Computed values

Q: What does r2SCAN give for C on O's site next to interstitial Cu in alpha-quartz SiO2 (space group P3221) (net spin 1 μB at charge 0 and 0 μB at charge -1, in a metastable form at charge -1) (remark: such barriers missed their lab check, and real ones can be far lower)?
A: The classical electron capture barrier at charge 0 from the configuration coordinate diagram is 0.23 eV and the Marcus electron-capture barrier, q = 0 is 0.19 eV.

Q: What does r2SCAN give for a defect pair of N in an interstitial position and Nb incorporated on the Hf sublattice in monoclinic hafnia (space group P2_1/c) (charge 0, on the O site with 3 Hf at 2.04 to 2.14 Å)?
A: The Bader charge of one O atom 3.7 Å from the defect center is -1.28 e, the Bader charge of one O atom 4.8 Å from the defect center is -1.35 e and the Bader charge of one O atom 5.7 Å from the defect center is -1.28 e.